{"compound": "Ru on W's site in amorphous W50Si20N30", "system": "mean over sites", "method": "RPBE on r2SCAN geometries", "remark": "not checked against measurements; a learned potential made the glass", "substitution energy (against bulk Ru and bulk W) [eV]": 0.28}
{"compound": "Co/Si-terminated CoSi2(110) with one Si atom in the outermost plane replaced by Ge", "method": "rev-vdW-DF2", "remark": "this method missed its lab check on pure metals", "substitution energy (Ge taken from solid Ge, Si returned to solid Si) [eV]": 0.05, "segregation energy (from the like site 3.8 Å deep, negative if this site is favored) [eV]": -0.65}
{"compound": "Mn in place of one W atom 2.2 Å below the W(110) surface", "method": "BEEF-vdW on rescaled rev-vdW-DF2 geometries", "remark": "the same calculation in rev-vdW-DF2 missed its lab check on pure metals", "substitution energy (Mn taken from a free Mn atom, W returned to solid W) [eV]": -2.84, "segregation energy (from the like site 4.4 Å deep, negative if this site is favored) [eV]": -0.07}
{"compound": "(112) slab of tetragonal WSi2 with one P atom substituted at the W site 1.2 Å below its Si-terminated surface", "system": "P does not stay on-site when relaxed", "method": "RPBE on rescaled rev-vdW-DF2 geometries", "remark": "the same calculation in rev-vdW-DF2 missed its lab check on pure metals", "substitution energy (P taken from gaseous PH3 minus 3/2 H2, W returned to solid W) [eV]": 1.90, "segregation energy (from the like site 5.1 Å deep, negative if this site is favored) [eV]": -2.15}
{"compound": "In occupying a single Si vacancy 3.1 Å below the δ-Ni2Si(100) surface with Ni termination", "system": "lattice parameters b < a < c", "method": "RPBE on rescaled rev-vdW-DF2 geometries", "remark": "the same calculation in rev-vdW-DF2 missed its lab check on pure metals; the clean slab may be magnetic", "substitution energy (In taken from gaseous InH3 minus 3/2 H2, Si returned to solid Si) [eV]": 0.31}
{"compound": "zinc replacing one host atom in the outermost plane of the molybdenum (110) surface", "method": "BEEF-vdW on rescaled rev-vdW-DF2 geometries", "remark": "the same calculation in rev-vdW-DF2 missed its lab check on pure metals", "substitution energy (Zn taken from solid Zn, Mo returned to solid Mo) [eV]": -0.57, "segregation energy (from the like site 4.4 Å deep, negative if this site is favored) [eV]": -1.10}
{"compound": "K substituted at the Ti position in non-crystalline Ti42C17N41", "system": "site average", "method": "RPBE on r2SCAN geometries", "remark": "not checked against measurements; a learned potential made the glass", "substitution energy (against bulk K and bulk Ti) [eV]": 5.29}
{"compound": "Si_Al defect in the topmost plane of the Al-terminated (110) surface of Al3Ti", "method": "rev-vdW-DF2", "remark": "this method missed its lab check on pure metals", "substitution energy (Si taken from solid Si, Al returned to solid Al) [eV]": -0.28, "segregation energy (from the like site 5.4 Å deep, negative if this site is favored) [eV]": -0.08}